First-principles data

bare TiN(100), MoO2Cl2 adsorbed on a full inhibitor layer of 1,3-dimethylimidazol-2-ylidene (bound by IMe → C5H7N2* + ½ H2; 3.4 per nm²), 1.78 nm² cell; rev-vdW-DF2//r²SCAN+rVV10 (remark: not checked against measurements; its electronic state is in doubt); E_ads of the molecule (negative = bound) -2.96 eV
amorphous In-Ga-Zn-O (In:Ga:Zn = 2:1:2), O atom (bonded to 3 In; 2.86 Å from the defect) at interstitial H (charge +1; as a hydroxyl; nearest metals In at 2.6 Å, Zn at 2.7 Å, In at 2.7 Å, In at 2.7 Å and In at 2.8 Å); r2SCAN (remark: such values missed their lab check; a learned potential made the glass); ¹⁷O C_Q 3.97 MHz; quadrupolar asymmetry 0.63
monoclinic rhodium pentafluoride (space group P21/c, monoclinic); rev-vdW-DF2 (remark: not checked against measurements; open d shells are described poorly without a U); ΔGf(200 °C) from Rh(s) and F2(g, 1 bar), harmonic approximation -1.083 eV/atom; ΔGf(300 °C) from Rh(s) and F2(g, 1 bar), harmonic approximation -1.019 eV/atom; ΔGf(400 °C) from Rh(s) and F2(g, 1 bar), harmonic approximation -0.956 eV/atom
NiAl (110) surface, bare before adsorption, with 1.1 × 10¹⁴ F atoms/cm² adsorbed, reaction F(g) → F(surface), in-plane supercell area: 0.92 nm2; RPBE//r²SCAN+rVV10 (remark: r2SCAN+rVV10 missed its lab check); mean ΔE_rxn from zero up to this coverage -4.39 eV